{"formula": "hexagonal WC", "case": "using the WN cell parameters", "xc": "PBE+SOC", "density of states within about 0.2 eV of the Fermi level [states/eV per atom]": 0.134}
{"formula": "AlFeNP", "sg": "P3m1, trigonal", "xc": "LDA", "remark": "not the ground state", "density of states within about 0.2 eV of the Fermi level [states/eV per atom]": 0.807, "mean Fermi velocity [10⁵ m/s]": 2.572, "spin polarisation near the Fermi level [%]": -28.26, "largest spin moment on one atom [μB]": 2.853}
{"formula": "CoRu3", "sg": "Immm, orthorhombic", "xc": "GGA-PBEsol", "density of states within about 0.2 eV of the Fermi level [states/eV per atom]": 1.379, "mean Fermi velocity [10⁵ m/s]": 2.793, "spin polarisation near the Fermi level [%]": -21.34, "largest spin moment on one atom [μB]": 0.927}
{"formula": "CuBr2", "sg": "C2/m, monoclinic", "case": "biaxial ε∥ = +0.8%, (001) plane", "xc": "PBE+D3(BJ)", "density of states within about 0.2 eV of the Fermi level [states/eV per atom]": 0.660, "mean Fermi velocity [10⁵ m/s]": 3.554, "energy relative to the unstrained cell [meV/atom]": 0.514, "mean in-plane stress, positive in tension [GPa]": 0.438}
{"formula": "WTi2", "sg": "Cmmm, orthorhombic", "xc": "GGA-PBE", "density of states within about 0.2 eV of the Fermi level [states/eV per atom]": 1.587}
{"formula": "Na6GeS", "sg": "P-6m2, hexagonal", "xc": "GGA-PBEsol", "density of states within about 0.2 eV of the Fermi level [states/eV per atom]": 0.274}
{"formula": "Ti2CS2", "sg": "I4/mmm, tetragonal", "xc": "MS2", "remark": "doubtful", "density of states within about 0.2 eV of the Fermi level [states/eV per atom]": 0.158}
{"formula": "HfSi3C2Ge2", "sg": "P3m1, trigonal", "xc": "r²SCAN", "density of states within about 0.2 eV of the Fermi level [states/eV per atom]": 0.268}
{"formula": "PbSbO3", "sg": "Pm-3m, cubic", "xc": "LDA", "density of states within about 0.2 eV of the Fermi level [states/eV per atom]": 0.152}
{"formula": "face-centered cubic Ag", "experiment": "shear modulus 27 GPa, Young's modulus 76 GPa (fcc, 293 K), C11 124 GPa (fcc, 298 K), C12 93 GPa (single crystal, 300 K)", "xc": "GGA-PBEsol", "density of states within about 0.2 eV of the Fermi level [states/eV per atom]": 0.263, "mean Fermi velocity [10⁵ m/s]": 14.21, "shear modulus (Hill average) [GPa]": 35.14, "Young's modulus (Hill average) [GPa]": 95.95, "elastic constant C11 [GPa]": 143.4, "elastic constant C12 [GPa]": 106.1}
{"formula": "ScTiC2", "sg": "R-3m", "xc": "GGA-PBE", "density of states within about 0.2 eV of the Fermi level [states/eV per atom]": 0.449, "mean Fermi velocity [10⁵ m/s]": 5.505}
{"formula": "L12 PdFe3", "sg": "Pm-3m, cubic", "case": "under an applied pressure of 3 GPa", "xc": "AM05", "density of states within about 0.2 eV of the Fermi level [states/eV per atom]": 1.067, "mean Fermi velocity [10⁵ m/s]": 2.968, "spin polarisation near the Fermi level [%]": -68.18, "largest spin moment on one atom [μB]": 2.642}